First-principles data

crystal & space group & case & functional & remark & result \\
\hline
pristine RuAl(110) & - & ordered monolayer of the carboxylic acid C7H6O2 (R-COOH → RCOO* + ½ H2, R = phenyl), packing density 3.99 molecules/nm², 2 per supercell & rev-vdW-DF2 & r2SCAN+rVV10's magnetism here may be an artefact & average number of molecule–surface bonds 2.5 per molecule; average O–Ru bond length (molecule–surface) 2.23 Å; distance from the adsorbed molecule's O to the surface Al it is bonded to 1.93 Å \\
diffusion of Zn along the Σ11 (113)[1-10] symmetric tilt GB in fcc Ir & - & - & PBEsol & the same calculation in r2SCAN missed its lab check & excess energy of Zn on a substitutional site over the most favorable Zn configuration there 0.00 eV; energy of the Zn_Ir–v_Ir pair above the most favourable Zn configuration there 1.46 eV \\
amorphous mixed oxide of indium, gallium and zinc in the atomic proportions 2:1:3 & - & O atom (bonded to 2 In and 1 Ga; 2.95 Å from the defect) at an O vacancy holding one H (charge -1; as H on metal; the missing O was bonded to 2 In, 1 Ga and 1 Zn; nearest metals In at 1.8 Å, In at 2.2 Å, Ga at 2.4 Å, Zn at 2.8 Å and Zn at 3.4 Å) & r²SCAN & not checked against measurements; a learned potential made the glass; it may ionize in a larger cell; metals trap two of the electrons, and in HSE06 such forms are almost never as stable as charge +1; includes a lasting rearrangement of the glass; without the cell's charged background, about 0.2 eV higher per unit of positive charge; with the core hole its sign may differ & initial-state O 1s core-level shift (CLS) from the mean O binding energy in the defect-free film -0.44 eV; initial-state oxygen 1s core-electron binding energy minus that of the same atom without the defect -0.07 eV \\
ligand-exchange equilibrium [CrO$_{2}$(OH)$_{2}$] + C$_{2}$H$_{5}$NO$_{2}$ ⇌ [CrO$_{3}$(C$_{2}$H$_{5}$NO$_{2}$)] + H$_{2}$O in water & - & ligand, in any protonation state: glycinate & ωB97M-V/SMD//B3LYP-D4 with no outer waters & not checked against measurements, and ωB97M-V/SMD's mean absolute error on binding constants is 9.3 log units & log K at 25 °C 2.8; standard Gibbs energy of reaction (Δ$_{r}$G°) at 25 °C -15.7 kJ mol⁻¹ \\
oxygen vacancy near the HfO$_{2}$/GaN(0001) interface & - & GaN(000-1)/a-HfO$_{2}$, N face, interface 2, 2.1 Å into a-HfO$_{2}$, site coordinated by 3 Hf & r²SCAN & one site in one model; the same calculation in HSE06 missed its lab check & thermodynamic charge transition level ε(+1/0) referenced to the GaN valence band maximum 2.36 eV \\
amorphous Ga-Zn oxide (Ga:Zn = 1:1) & - & Ga atom (bonded to 4 O; 3.81 Å from the defect) at interstitial H (charge +1; as a hydroxyl; nearest metals Ga at 2.4 Å, Zn at 2.7 Å, Ga at 2.8 Å, Zn at 2.8 Å and Ga at 3.4 Å) & LAK on r2SCAN geometries & such values missed their lab check; a learned potential made the glass & C_Q (e²qQ/h) of ⁷¹Ga -20.1 MHz \\
N dangling bond back-bonded to two Si with F added, near the interface of Si$_{3}$N$_{4}$ with the polar faces of GaN & - & amorphous Si$_{3}$N$_{4}$ on GaN(000-1) (N face), interface no. 2, 2.5 Å from the interface into the Si$_{3}$N$_{4}$ & r²SCAN & one site in one model; shallow levels aren't counted; a lower structure may be missing; the passivant doesn't stay bonded at the defect; the defect moves or rebonds away from this site & stable charge state at the VBM of GaN 2 e; q (E$_{F}$ at GaN CBM) 0.00 e \\
C-type (bixbyite) In$_{2}$O$_{3}$(111) without adsorbates & - & reacted HCOOH (split into CHO2 (on In) and H (on O)), surface coverage 0.56 nm⁻² & r2SCAN on r2SCAN+rVV10 geometries & other products may be lower & ΔE$_{vac}$ (adsorbate-covered minus adsorbate-free surface) -0.24 eV \\
Rh & Fm-3m & cleavage through a sheet of S on Rh sites in the (111) plane, 4.0 S per nm² or 1 per 4 primitive cells of the plane, neutral cell, cut between atomic planes 2.19 Å apart & PBEsol on rescaled r2SCAN geometries & not checked against measurements; may be of another magnetic state & relaxed work of separation W$_{sep}$ (both surfaces combined) 3.84 J m-2 \\
a 4-layer stack of WSe2 in AbA BcB AbA BcB stacking & - & sites lettered from the bottom, anions in capitals & optB86b-vdW & not checked against measurements; sensitive to the choice of valence shells & interlayer binding energy per interface 24.79 meV/Å² \\
gas-phase electron-impact dissociative ionization e + CuCl(PF$_{3}$) → CuCl⁺ + PF$_{3}$ + 2e & - & - & CCSD(T)//ωB97X-D3(BJ) & not checked against measurements & thermochemical onset at 0 K 11.88 eV \\
gallium monoarsenide & F-43m, cubic & N_As substitutional defect at a 30° Shockley partial with As core, Burgers vector 1/6⟨112⟩, line along ⟨110⟩, glide plane (111), core structure: glide set, with its core atoms paired along the line, one defect per 16.0 Å of line & HSE06 on r2SCAN geometries & not checked against measurements; includes the potential of a charged line, which depends on the cell & (0/-2) transition level above the bulk valence band maximum for the defect at the dislocation core 0.68 eV \\
amorphous HfO$_{2}$ with a surface OH density of 6.7 nm⁻² & - & reaction O-H* + InMe3 → O-InMe2* + CH4 (first ligand exchange), 1.19 nm² supercell & r2SCAN+rVV10 & this method missed its lab check on barriers; one patch of a glass that a learned potential made & E$_{a}$ (from the adsorbed state) 0.45 eV; energy of the transition state with respect to the infinitely separated reactants -0.72 eV; E(TS) − E(adsorbed products) 1.56 eV \\
amorphous Ga$_{2}$O$_{3}$ & - & O atom (bonded to 3 Ga; 2.60 Å from the defect) at interstitial H (charge -1; as H on metal; nearest metals Ga at 1.7 Å, Ga at 1.9 Å, Ga at 2.8 Å, Ga at 3.2 Å and Ga at 3.3 Å) & LAK on r2SCAN geometries & such values missed their lab check; a learned potential made the glass; usually not the lowest form at this charge & electric quadrupole coupling constant C_Q of the O-17 nucleus 6.02 MHz \\
transition state for inward diffusion of O at NiSi(010) with mixed Ni/Si termination & - & b shortest, c longest axis, 1.7 O atoms/nm², between the most stable site on top and the most stable within 2.15 Å depth & rev-vdW-DF2 & a whole plane shifted sideways, so it may depend on the slab's size; rough, as the saddle is mainly a motion of other atoms & vibrational wavenumber of O in the frozen host (lower of two modes normal to the path) 315 1/cm; wavenumber ν̃ of the higher of two localised O modes across the path in a static lattice 595 1/cm \\
pristine TiC(100) & - & ordered monolayer of the thiol C8H18S (R-SH → RS* + ½ H2, R = octyl), packing density 4.29 molecules/nm², 2 per supercell & rev-vdW-DF2 & this kind of calculation missed its lab check; such changes were mostly too negative & work-function modification Δϕ due to the coating -0.83 eV \\
tetragonal (P42/nmc) Hf0.5Zr0.5O2 with Sc on 6.25% of the cation sites and H on 3.12% of the anion sites & - & stress-free, one quasi-random Hf15Zr15Sc2O62H2 cell & PBEsol & the same calculation in r2SCAN+rVV10 missed its lab check & relative energy with respect to the ferroelectric Pca2_1 phase 45.9 meV per formula unit \\
pristine (111) facet of Ni & - & ordered monolayer of the phosphonic acid C12H24F3O3P (R-PO(OH)2 → RPO3H* + ½ H2, R = 12,12,12-trifluorododecyl), packing density 3.21 molecules/nm², 1 per supercell & rev-vdW-DF2 & this kind of calculation missed its lab check; such changes were mostly too negative & work-function modification Δϕ due to the coating -0.76 eV \\
breaking of the boron–oxygen bond of B(OH)$_{2}$–OSi(OH)$_{3}$, a molecular model of borosilicate glass, by the F⁻ anion in water & - & microsolvated with 1 extra H2O, 1 mol·L⁻¹ etchant, associative (via adduct) & DLPNO-CCSD(T)/CBS//B3LYP-D4 plus ωB97M-V/SMD solvation & this method missed its lab check; with so few waters the barrier may be far off & largest free energy barrier at 25 °C measured from the reactants or any preceding minimum 78.8 kJ mol⁻¹; decadic logarithm of the Eyring–Polanyi rate per bond in s⁻¹ at 25 °C with etchant at 1 mol dm⁻³ -1.0 \\
amorphous indium zinc oxide with an atomic In:Zn ratio of 1:2 & - & In atom (bonded to 5 O; to 6 O without the defect; 2.36 Å from the defect) at an O vacancy (charge +2; the missing O was bonded to 2 In and 2 Zn; nearest metals In at 2.4 Å, In at 2.4 Å, Zn at 2.5 Å, Zn at 2.5 Å and Zn at 2.8 Å) & LAK on r2SCAN geometries & such values missed their lab check, which had only other elements; a learned potential made the glass; includes a lasting rearrangement of the glass & ¹¹⁵In quadrupolar coupling constant C_Q -219 MHz \\
heavily doped BAs (F-43m) with 1.56% substitution of As by S ([S] = 5.7×10²⁰ cm⁻³) & - & periodic charge-neutral doping, pristine r2SCAN lattice constants, SOC not included & TASK on r2SCAN geometries & not checked against measurements & zone-folding-corrected Fermi velocity ratio v$_{F}$(doped)/v$_{F}$(undoped band) 0.94; spectral weight of the band crossing E$_{F}$ after unfolding 84 %; contribution of sulfur orbitals to the band on the Fermi surface (FS) 6.1 %; Fermi-surface band character from the original atom on the dopant site, before substitution 0.9 % \\
GeH$_{4}$ on the 2×1 Ge(100) surface, each dimer half OH- and half H-terminated, with the OH ends all on one side of the row & - & intact molecule, surface coverage 0.78 nm^-2 & r2SCAN+rVV10 & - & d$_{min}$(Ge_ads···O_surf), nonbonded 3.07 Å; largest Ge-H bond length change upon adsorption 0.007 Å \\
Si dangling-bond trap with three C back-bonds near the nitridated SiO$_{2}$/4H-SiC interface on the polar faces & - & 0.7 Å into the 4H-SiC from interface 1, the Si face, (0001), of 4H-SiC against nitrided SiO2, total charge 0, reaction: Si• + H2S → Si-SH + H & RPBE & one path at one site in one model; the bonds that change differ from those named; a doubtful saddle; no saddle lies above both ends; not checked against measurements & forward reaction barrier 0.38 eV \\
Ru2Al3 & I4/mmm & V on Ru's site, rich limits set by the pure elements or spontaneous vacancies, ignoring other compounds & optB86b-vdW on r2SCAN geometries & not checked against measurements & solution energy of V under Ru-rich conditions, relative to bulk V 1.49 eV; solution energy of V under Al-rich conditions, relative to bulk V -0.18 eV \\